PET-MAD-S 1.6 (machine-learned potential) gives VZn<sub>2</sub>CdGa<sub>3</sub> intermetallic (C2/m) (remark: doubtful: the cell and its end members may not have kept one structure) an energy of mixing from VZn3Ga3 and VCd3Ga3 in the R-3m structure of 18.52 meV/atom.